Task: estimate the scalar-relativistic MP2 result for the isolated neutral K–Se diatomic system (head-on impact, CM-frame energies, lowest electronic state obtained) (remark: not checked against measurements).
Answer: distance of closest approach at 1000 eV 0.532 Å